First-principles data

Calculations on the reaction HfCl4 → HfCl3* + Cl* at a full inhibitor layer of benzenethiol (bound by PhSH → C6H5* + S* + ½ H2; 1.9 per nm²), less one molecule per cell, on bare Ru(0001) slab (1.57 nm² cell) with r2SCAN+rVV10 yield a length of the reacting Hf–Cl bond in the transition-state structure of 3.72 Å, a length of the reacting Hf–Ru bond in the transition-state structure of 2.87 Å and a length of the reacting Cl–Ru bond in the transition-state structure of 3.23 Å.